Simulation summary

r2SCAN+rVV10 run on Cs2NbSe2S in C2/m finished: field gradient Vzz (Nb) = -9.62 ×10²¹ V/m², field gradient's asymmetry (Nb) = 0.82, quadrupole coupling size (Nb) = 74.4 MHz, highest NQR line (Nb) = 11.7 MHz, field gradient Vzz (S) = -2.09 ×10²¹ V/m², field gradient's asymmetry (S) = 0.28